Calculated properties

According to HISS, the Au3Pd4Sn2(010) surface [C2/m] (4.1 Å thin film) (remark: doubtful) has a density of states within about 0.2 eV of the Fermi energy of 0.343 states/eV per atom.